Computed values

crystal  symmetry  system  method  remark  result
InGaAl2O6  R-3  Ti substituting for In, 1 in 4  TASK  -  total spin magnetic moment of the cell 1 μB; maximum local spin moment 0.935 μB
tetragonal LiAgCl$_{2}$  I$\bar{4}$2d  $\mathrm{S_{Cl}}$, 1-in-16 replacement  r2SCAN meta-GGA  -  total spin magnetic moment of the cell 1 μB; maximum local spin moment 0.401 μB
Y4CSn2  I4/mmm  neutral C vacancy, 35-atom cell  r2SCAN meta-GGA  doubtful: the moment doesn't fit the electron count, so bands are partly filled on this k-mesh  total spin magnetic moment of the cell 1.153 μB; maximum local spin moment 0.073 μB
trigonal Sr$_{3}$Ti$_{2}$SnO$_{9}$  P$\bar{3}$m1  $\mathrm{Ti_{Sr}}$[0] (site 1 of 2), 30 atoms/cell  DFT-LDA  doubtful: the moment doesn't fit the electron count, so bands are partly filled on this k-mesh  total spin magnetic moment of the cell 1.802 μB; maximum local spin moment 1.361 μB
monoclinic Ga$_{3}$AlB$_{4}$N$_{8}$  Cm  $\mathrm{V_{N}}$[0] (site 5 of 6), 32 atoms/cell  r2SCAN-L  -  total spin magnetic moment of the cell 1 μB; maximum local spin moment 0.128 μB
alpha-Sr$_{2}$VO$_{4}$  I4/mmm  $\mathrm{Sb_{V}}$, 1-in-5 replacement  HSE06 hybrid DFT  -  total spin magnetic moment of the cell 5 μB; maximum local spin moment 1.036 μB
trigonal Ga$_{6}$NP$_{5}$  P3m1  $\mathrm{V_{P}}$[0] (site 5 of 5), 48 atoms/cell  DFT (PBEsol)  doubtful  total spin magnetic moment of the cell 0.333 μB; maximum local spin moment 0.030 μB
zinc-blende MgSe  F-43m  W substituting for Mg, 1 in 27  r2SCAN meta-GGA  -  total spin magnetic moment of the cell 4 μB; maximum local spin moment 2.502 μB
tetragonal Ir$_{2}$Pt  I4/mmm  $\mathrm{Ni_{Pt}}$, 1-in-9 replacement  r2SCAN+rVV10  doubtful  total spin magnetic moment of the cell 2.526 μB
orthorhombic La$_{2}$SnO$_{5}$  Pbam  $\mathrm{P_{O}}$ (next to 4 La), 1-in-20 replacement  r2SCAN+rVV10  -  total spin magnetic moment of the cell 1 μB; maximum local spin moment 0.515 μB
monoclinic AgFeZr$_{2}$F$_{11}$  C2/m  $\mathrm{Lu_{Zr}}$, 1-in-4 replacement  DFT (PBEsol)  -  total spin magnetic moment of the cell 9 μB; maximum local spin moment 3.834 μB
tetragonal Cu$_{2}$MnSiSe$_{4}$  I$\bar{4}$2m  $\mathrm{B_{Si}}$, 1-in-4 replacement  r2SCAN meta-GGA  -  total spin magnetic moment of the cell 19 μB; maximum local spin moment 4.400 μB
BaMgBiF  P4/nmm  Ag substituting for Mg, 1 in 8  DD-r2SCANH  doubtful  total spin magnetic moment of the cell 1 μB
monoclinic Mn$_{2}$GeBr$_{6}$  C2/m  $\mathrm{S_{Br}}$ (next to 2 Ge and 1 Mn), 1-in-24 replacement  r2SCAN+rVV10  -  total spin magnetic moment of the cell 39 μB; maximum local spin moment 4.599 μB
monoclinic ScO$_{2}$  C2/m  $\mathrm{Zr_{Sc}}$, 1-in-8 replacement  DFT (PBEsol)  -  total spin magnetic moment of the cell 1 μB; maximum local spin moment 0.211 μB
cubic Ba$_{2}$SrSeO$_{6}$  Fm$\bar{3}$m  $\mathrm{As_{O}}$, 1-in-24 replacement  DFT (PBEsol)  -  total spin magnetic moment of the cell 1 μB; maximum local spin moment 0.294 μB